First-principles data

| compound | system | theory | remark | result |
|---|---|---|---|---|
| amorphous HfO2 with 6.7 OH per nm² | reaction [C6H5O3P]H* + Hf(NMe2)4 → [C6H5O3P]Hf(NMe2)3* + HNMe2 (Hf(NMe2)4 = tetrakis(dimethylamido)hafnium) at a full inhibitor layer of phenylphosphonic acid (bound by PhPO3H2 + OH* → PC6H5O3* + H* + H2O; 3.3 per nm²), 1.19 nm² cell, gas at 10 Pa | transition-state theory on HSE06-D3(BJ)//r²SCAN+rVV10 | not checked against measurements; from a constrained structure, not a true saddle; one patch of a glass that a learned potential made; the separated products may be too high; the top may be a constrained point on the way into the layer; with estimated vibrations | log10 of the net rate per site in s⁻¹, ignoring competing reactions (150 °C) -8.3; log10 of the net rate per site in s⁻¹, ignoring competing reactions (250 °C) -7.8; log10 of the net rate per site in s⁻¹, ignoring competing reactions (350 °C) -7.4 |
| bare W(110) | reaction [C7H5O2]* + HfCl4 → Cl* + [C7H5O2]HfCl3* at a full inhibitor layer of benzoic acid (bound by PhCOOH → C7H5O2* + ½ H2; 2.0 per nm²), 1.48 nm² cell | r²SCAN+rVV10 | not checked against measurements | reaction energy (from the separated reactants to the adsorbed products) -0.69 eV |
| bare (100) face of TiN | reaction [C4H9S]* + GaMe3 → Me* + [C4H9S]GaMe2 (GaMe3 = trimethylgallium) at a full inhibitor layer of butanethiol (bound by BuSH → C4H9S* + ½ H2; 5.6 per nm²), less one molecule per cell,, 1.78 nm² cell, gas at 10 Pa | transition-state theory on r²SCAN+rVV10 | not checked against measurements; from a constrained structure, not a true saddle; in the adsorbed product the ligand only bridges to the surface; the products lie above the transition state; the reference layer relaxed to a lower form; the separated products may be too high; the top may be a constrained point on the way into the layer; with estimated vibrations | log10 of the net rate per site in s⁻¹, ignoring competing reactions (150 °C) -13.5; log10 of the net rate per site in s⁻¹, ignoring competing reactions (250 °C) -9.8; log10 of the net rate per site in s⁻¹, ignoring competing reactions (350 °C) -7.3 |